Simulation summary

[DFT-PBEsol] orthorhombic Eu-Ca-Zn compound EuCa₂Zn₂ (No. 65): volume = 28.5 Å³/atom
[HSE06+D3(BJ)] triclinic Te₂O₃F₂ (No. 2), under biaxial strain of -1% in the (001) plane: volume = 14.1 Å³/atom
[SevenNet-l3i5+D3(BJ) (machine-learned potential)] rhombohedral ScFClI (No. 160): volume = 21.5 Å³/atom
[DFT-PBEsol] Zr2SbP (P63/mmc): volume = 20.6 Å³/atom
[DFT-PBEsol] hexagonal tungsten boride WB₄ (No. 194): volume = 8.2 Å³/atom
[DFT (r2SCAN)] tetragonal CaPtGeSi₂ (No. 107): volume = 18.4 Å³/atom
[HSE06+D3(BJ)] monoclinic bismuth rhodium iodide BiRhI₆ (No. 5), under uniaxial strain of -1.5% in the [100] direction: volume = 35.7 Å³/atom
[DFT (r2SCAN)] monoclinic Ba₂SrPbPt₂O₆ (No. 8), under biaxial strain of -1.6% in the (010) plane: volume = 16.2 Å³/atom